Formula; Symmetry; Functional; Nv at 300 K [cm⁻³]; ΔE to next VB (same spin) [eV]; ΔE to VB top of opposite spin [eV]
K2CuH2F8; P21/c, #14; r2SCAN meta-GGA; 5.6e+20; 0.00; 0.45
NaSrAmWO6; Cm, #8; r2SCAN meta-GGA; 4.1e+20; 0.00; 1.57
RbGdF4; P4/mmm, #123; r2SCAN meta-GGA; 1.4e+20; 0.24; 0.25
mozartite CaMnSiO4(OH); -; r²SCAN+U; 2.7e+19; 0.36; 1.88
Cr2VO5; I41/amd, #141; r²SCAN+U; 1.4e+19; 0.98; 2.62
C10H14CuO4; P21/c, #14; r²SCAN+rVV10; 9.5e+20; 0.00; 0.23
Co4TeO8; P-1; r²SCAN+U; 1e+20; 0.09; 0.02
SrUVO6; P312, #149; r²SCAN+U; 5.9e+20; 1.34; 1.44